Compound & Symmetry & System & Theory & Remark & Cell volume per atom [A^3/atom] \\
\hline
Mo3Co3Al2 & R32 & at 4 GPa & HSE06 & - & 12.8 \\
PbGeTe$_4$ & I422, #97 & - & MACE-MPA-0 (machine-learned potential) & - & 31.2 \\
TiW3 & P4/nmm & - & PET-MAD-S 1.6 (machine-learned potential) & - & 16.2 \\
ordered CaS$_{0.2}$Se$_{0.8}$ & Immm, #71 & - & PET-OMat-S (machine-learned potential) & - & 25.9 \\
FrGaO$_2$ & I$\bar{4}$2d, #122 & -1.2% equibiaxial strain in (001) & PET-MAD-S 1.6 (machine-learned potential) & - & 18.7 \\
La4Y2O9 & P-3m1 & - & HSE06 & - & 15.4 \\
CaGaAlS$_4$ & Cmcm, #63 & - & PET-OMat-S (machine-learned potential) & - & 23.3 \\
Hf$_4$InPtN$_2$ & P$\bar{6}$m2, #187 & - & PBEsol & - & 15.7 \\
Cu$_2$MnSiSe$_4$ & I$\bar{4}$2m, #121 & - & LDA & - & 20.6 \\
YPdIn & P$\bar{6}$2m, #189 & - & HSE06 & - & 21.8 \\
Ca$_2$MnTeO$_6$ & Fm$\bar{3}$m, #225 & - & PET-OMat-S (machine-learned potential) & not the ground state & 12.9 \\
Cu$_2$MgSiS$_3$Te & Cm, #8 & - & r2SCAN+rVV10 & - & 20.3 \\
Na$_3$AgLi$_2$Sb$_2$ & P3m1, #156 & - & PET-OMat-S (machine-learned potential) & - & 24.3 \\
Hf4VRu & P4/mmm & - & optPBE-vdW & not the ground state & 19.2 \\
KNa2AsS4 & I-42m & - & PBEsol & - & 25.6 \\
Ca$_8$AgAu$_3$ & P422, #89 & - & r2SCAN+SOC & - & 29.6 \\
CdSn$_4$Te$_5$ & I4, #79 & - & SevenNet-l3i5 (machine-learned potential) & - & 32.2 \\
LaYCN2O2 & P3m1 & at 5 GPa & HISS+SOC & - & 14.6 \\
WNb$_5$ & Cmmm, #65 & - & r2SCAN & - & 17.6 \\
CaMg5Se6 & C2/m & +1% biaxial strain in the (100) plane & SevenNet-l3i5+D3(BJ) (machine-learned potential) & - & 21.1 \\
RbMgSbI$_6$ & P312, #149 & under 8 GPa pressure & PET-OMAD-S (machine-learned potential) & - & 32.8 \\
Pd2Cd5Au & Cmmm & - & PBEsol & - & 17.6 \\
Zn$_2$Ge & Fm$\bar{3}$m, #225 & - & HSE06 & - & 18.2 \\
InAl$_2$PSb$_2$ & Cm, #8 & - & HSE06 & - & 28.0 \\